First-principles data

4H-silicon carbide, vacant C lattice site, 4H polytype, quasi-cubic (k) C site, charge +2, no free-carrier scattering, 1e20 defects/cm³, 300 K, relaxation-time approximation by r²SCAN + T-matrix and Boltzmann transport (remark: this method missed its lab check on dopants that give free carriers; the defect's scattering is probably a little low; a lower structure may have been missed; this charge state may not be the stable one) -> phonon frequency at 50% cumulative lattice thermal conductivity 2.6 THz, mean free path below which phonons carry 50% of the heat 1700 nm